DFT results

Formula & System & Method & Remark & Length of the shortest tungsten–fluorine bond [Å] & Maximum W–F bond length [Å] & Length of the W-O bond to the substrate [Å] & Height above the topmost non-hydrogen atom of the adsorbate-free surface [Å] \\
\hline
hydroxylated α-Al$_2$O$_3$(0001) termination with 15.3 μ-OH/nm² & W atom (bonded to 6 F, and to O of the surface) of intact adsorbed WF6, adsorption density 0.73 nm⁻² & r2SCAN+rVV10 & a bond of the surface opens & 1.84 & 1.93 & 1.96 & 2.4 \\